DFT results

## IrAl (#221), 1/2[1-11](110) slip
RPBE on r2SCAN geometries results
remark: not checked against measurements
fault energy after the whole slip (relaxed only along the normal): 1231 mJ/m²

## TiC (#225), 1/6[-1-12](111) slip
RPBE on r2SCAN geometries results
remark: not checked against measurements
fault energy after the whole slip (relaxed only along the normal): 2671 mJ/m²

## ZrC (#225), 1/6[-1-12](111) slip
LDA on r2SCAN geometries results
remark: not checked against measurements
fault energy after the whole slip (relaxed only along the normal): 2862 mJ/m²

## Pt (Fm-3m), slip by 1/6[11-2] on (111), under 3% tensile strain along the plane's normal, counting the work against that constant stress
PBEsol on r2SCAN geometries results
remark: not checked against measurements
fault energy after the whole slip (relaxed only along the normal): 250 mJ/m²